Simulation summary

With DFT-PBEsol, we obtain for ZrSiN2O in Cc (remark: doubtful: it includes the strain energy of another functional's geometry) an E_f of -1.84 eV atom⁻¹.
With DFT (LDA), we obtain for ordered In0.25Ga0.5Al0.25P in Cm (remark: doubtful: it includes the strain energy of another functional's geometry) an E_f of -0.38 eV atom⁻¹.
With r²SCAN+D3(BJ)-ATM, we obtain for HfPt3SSe7 in Pm (remark: doubtful: it relaxed to a cell whose proportions differ from the given one's by over 8%) an E_f of -0.69 eV atom⁻¹.
Calculations on CaYFe4O7 in C2 with PBE+U yield an E_f of -2.21 eV atom⁻¹.